* a-InGaZnO4 (cooling rate 3 K/ps), O atom (bonded to 1 In, 1 Ga and 2 Zn; 3.47 Å from the defect) at interstitial H (charge -1; as a hydroxyl; nearest metals Ga at 2.4 Å, Ga at 2.5 Å, Zn at 2.5 Å, Ga at 2.8 Å and In at 2.8 Å): LAK on r2SCAN geometries (remark: such values missed their lab check; a learned potential made the glass; the structure isn't a minimum in HSE06; metals trap two of the electrons, and in HSE06 such forms are almost never as stable as charge +1; includes a lasting rearrangement of the glass) quadrupole coupling C_Q of ¹⁷O 3.08 MHz